Calculated properties

Crystal  Case  Theory  Remark  log k (base 10, k in s⁻¹) for the surface reaction from the adsorbed state at 250 °C
product surface of O-H* + MoO2Br2 → O-MoO2Br* + HBr on methylated amorphous SiO2 (a model for SiOCH with 2.8 Si-CH3 and 1.4 OH per square nanometer)  reaction MoO2Br* + H2 → MoHOBr(OH)*, supercell area 1.45 nm², p_gas = 10 Pa  transition-state theory on rev-vdW-DF2//r2SCAN+rVV10  not checked against measurements; one patch of a glass that a learned potential made; the slab may have a lower form; with estimated vibrations  -5.3
amorphous Al2O3 surface with an OH density of 7.2 nm⁻²  reaction O-H* + Mo(MeCp)(CO)2(NO) → O-Mo(CO)2(NO)* + MeCpH (Mo(MeCp)(CO)2(NO) = dicarbonyl(methylcyclopentadienyl)(nitrosyl)molybdenum) at a full inhibitor layer of bis(dimethylamino)dimethylsilane (bound by SiMe2(NMe2)2 + H* → SiC4H12N* + C2H7N; 1.8 per nm²), supercell area 1.11 nm², p_gas = 10 Pa  transition-state theory on ωB97M-V//r2SCAN+rVV10  not checked against measurements; an unconfirmed saddle; one patch of a glass that a learned potential made; the slab has a lower form; with estimated vibrations  -11.4
amorphous Si3N4 film surface with NH2 and NH site densities of 4.3 and 4.3 nm⁻², respectively  reaction N-H* + SiH3(NiPr2) → N-SiH2(NiPr2)* + H2 (SiH3(NiPr2) = (diisopropylamino)silane), supercell area 1.16 nm², p_gas = 10 Pa  transition-state theory on optB88-vdW//r2SCAN+rVV10  r2SCAN+rVV10 missed its lab check on sticking probabilities; a lower path may exist; its edge-sharing tetrahedra may be unusually reactive; one patch of a glass that a learned potential made; the slab has a lower form; with estimated vibrations  -1.7
pristine W(110)  reaction HfCp(NMe2)3 → Hf(C5H5)(NMe2)2* + NMe2* (HfCp(NMe2)3 = (cyclopentadienyl)tris(dimethylamido)hafnium) at a full inhibitor layer of octylphosphonic acid (bound by OctPO3H2 → PC8H18O3* + ½ H2; 5.4 per nm²), less one molecule per cell,, supercell area 1.48 nm², p_gas = 10 Pa  transition-state theory on rev-vdW-DF2//r2SCAN+rVV10  not checked against measurements; a surface atom is drawn up, over an unknown barrier; from a constrained structure, not a true saddle; the inhibitors move aside, over an unknown barrier; the reference layer relaxed to a lower form; with estimated vibrations  -82.8
amorphous HfO2 with 6.7 OH per nm²  reaction O-[C3H9Si]* + Hf(NMe2)4 → O-Hf(NMe2)3* + [C3H9Si]NMe2 (Hf(NMe2)4 = tetrakis(dimethylamido)hafnium) at a full inhibitor layer of (dimethylamino)trimethylsilane (bound by SiMe3(NMe2) + H* → SiC3H9* + C2H7N; 2.5 per nm²), less one molecule per cell,, 1.19 nm² cell, gas at 10 Pa  transition-state theory on optB88-vdW//r2SCAN+rVV10  not checked against measurements; from a constrained structure, not a true saddle; one patch of a glass that a learned potential made; other bonds change too; with estimated vibrations  -8.3
TiN (100), bare  reaction RuCp2 → Ru(C5H5)* + C5H5* (RuCp2 = bis(cyclopentadienyl)ruthenium), supercell area 1.16 nm², p_gas = 10 Pa  transition-state theory on optB88-vdW//r2SCAN+rVV10  r2SCAN+rVV10 missed its lab check on sticking probabilities; a structure isn't fully relaxed; with estimated vibrations  -6.8
pristine Ru(0001)  reaction RuCp2 → C10H9Ru* + H* (by C-H scission; RuCp2 = bis(cyclopentadienyl)ruthenium) at a full inhibitor layer of acetic acid (bound by AcOH → C2H3O2* + ½ H2; 7.6 per nm²), supercell area 1.57 nm², p_gas = 10 Pa  transition-state theory on rev-vdW-DF2//r2SCAN+rVV10  not checked against measurements; from a constrained structure, not a true saddle; the inhibitors move aside, over an unknown barrier; with estimated vibrations  -48.7
bare Mo(110)  reaction phenol → C6H5O* + H* (by C-H scission), 1.12 nm² cell, gas at 10 Pa  transition-state theory on rev-vdW-DF2//r2SCAN+rVV10  this method missed its lab check on sticking probabilities; with estimated vibrations  5.7